| Crystal | Functional | Remark | Rate constant k_hop(25 °C) per path, easiest direction [s⁻¹] | Rate constant k_hop(100 °C) per path, easiest direction [s⁻¹] | Rate constant k_hop(250 °C) per path, easiest direction [s⁻¹] | Rate constant k_hop(400 °C) per path, easiest direction [s⁻¹] |
|---|---|---|---|---|---|---|
| a single W adatom on one layer of pseudomorphic Zn on Cu(111) | transition-state theory on PBEsol | not checked against measurements; the adatom is only metastable, as it can enter the surface; the adatom is metastable, as it's lower once it enters or rearranges the surface; functionals disagree on its spin; the added element's arrangement is assumed; the prefactor is assumed, and may be tenfold off | 21000 | 1.3e+06 | 1.6e+08 | 2.5e+09 |